Formula	Space group	Case	Method	Result	experimental value
AgInTe2	I-42d, #122	-	r2SCAN+rVV10	density 5.93 g/cm³; energy above competing phases -20 meV/atom; cohesive energy 3.03 eV/atom	density = 6.12 g/cm³ (chalcopyrite, X-ray), cohesive energy = 2.68 eV per atom (heat of atomization)
KPN2	I-42d, #122	-	DFT (r2SCAN)	density 3.29 g/cm³; energy above competing phases -56 meV/atom; cohesive energy 4.16 eV/atom	-
Li2FeTeO6	P-1, #2	-	r2SCAN+U	density 4.97 g/cm³; energy above competing phases 119 meV/atom	-
RbLu2O2F3	Cmmm	-	DFT (r2SCAN)	density 6.75 g/cm³; energy above competing phases 75 meV/atom; cohesive energy 5.98 eV/atom	-
Nb3V4Pd	Im-3m, #229	-	DFT (LDA)	density 8.50 g/cm³; states at Fermi level 0.85 per eV per atom	-
KBiP2S6	P21	-	r2SCAN+rVV10	density 3.49 g/cm³; energy above competing phases -24 meV/atom; cohesive energy 3.54 eV/atom	-
Cs6PdAu4H18	P4/nmm, #129	-	r2SCAN+rVV10	density 5.35 g/cm³; energy above competing phases 0 meV/atom; cohesive energy 2.56 eV/atom	-
Ga4As3SCl	Pmn21, #31	-	vdW-DF3-opt2	density 4.40 g/cm³; energy above competing phases 18 meV/atom	-
CoBe2	Cmcm, #63	ISPIN = 1	DFT (r2SCAN)	density 5.14 g/cm³; cohesive energy 4.30 eV/atom; states at Fermi level 0.277 per eV per atom	-
Ag2BeCl6	C222, #21	-	r2SCAN+rVV10	density 3.63 g/cm³; energy above competing phases 43 meV/atom; cohesive energy 2.92 eV/atom; states at Fermi level 0.23 per eV per atom	-
MgZrF6	Fm-3m	-	DFT (r2SCAN)	density 3.00 g/cm³; energy above competing phases -3 meV/atom; cohesive energy 5.55 eV/atom	-
Zn2PoO3Cl2	P21/m, #11	-	r2SCAN+rVV10	density 5.61 g/cm³; energy above competing phases 32 meV/atom; cohesive energy 3.48 eV/atom	-
Ca3YS4	I4/mmm, #139	-	DFT-PBEsol	density 3.25 g/cm³; states at Fermi level 0.22 per eV per atom	-
Cs2RbYF6	P-1, #2	-	DFT (r2SCAN)	density 4.14 g/cm³; energy above competing phases -6 meV/atom; cohesive energy 4.73 eV/atom	-
Zr2B2S	P63/mmc	-	r2SCAN+rVV10	density 5.96 g/cm³; energy above competing phases 100 meV/atom; cohesive energy 6.84 eV/atom; states at Fermi level 0.25 per eV per atom	-
AgBr5Cl4	I-4	-	r2SCAN+rVV10	density 3.78 g/cm³; energy above competing phases 51 meV/atom; cohesive energy 1.76 eV/atom	-
Sb2O3	Pccn	-	r2SCAN+rVV10	density 5.94 g/cm³; cohesive energy 4.28 eV/atom	density = 5.7 g/cm³ (orthorhombic, approximate); Sb2O3 (phase not stated): cohesive energy = 4.14 eV per atom (heats of formation)
α-quartz GeO2	P3121, #152	-	DFT (r2SCAN)	density 4.26 g/cm³; energy above competing phases 58 meV/atom; cohesive energy 4.95 eV/atom	density = 4.228 g/cm³ (α-quartz type, 298 K), cohesive energy = 4.9094 eV per atom (hexagonal, 0 K)
Zn4AlPS4	Imm2, #44	-	DFT (r2SCAN)	density 3.77 g/cm³; energy above competing phases 1 meV/atom; cohesive energy 3.40 eV/atom	-
D0a NbPt3	-	-	DFT-PBE	density 17.67 g/cm³; energy above competing phases -81 meV/atom; cohesive energy 6.57 eV/atom; states at Fermi level 0.63 per eV per atom	-
NaLiO	P63/mmc, #194	-	vdW-DF3-opt2	density 2.42 g/cm³; energy above competing phases 65 meV/atom	-
rock-salt InP	Fm-3m	-	DFT (r2SCAN)	density 5.84 g/cm³; energy above competing phases 277 meV/atom; cohesive energy 2.99 eV/atom; states at Fermi level 0.56 per eV per atom	InP (cubic -43m, F-43m): density = 4787 kg/m³; InP (zincblende, F-43m): cohesive energy = 3.36 eV per atom
VCoP	Pnma, #62	-	DFT-PBEsol	density 7.05 g/cm³; states at Fermi level 0.95 per eV per atom	-
CsK2As6P5	P1, #1	-	DFT (r2SCAN)	density 3.06 g/cm³; energy above competing phases 43 meV/atom; cohesive energy 2.95 eV/atom	-